DFT results

r²SCAN run on TaPd5Al4 in P4/mmm, (110) surface, 8.4 Å film finished: mean nearest-neighbor separation = 2.574 angstrom, distance between the top and bottom atomic planes of the slab = 6.495 angstrom, minimum atomic pair distance r_min = 2.458 angstrom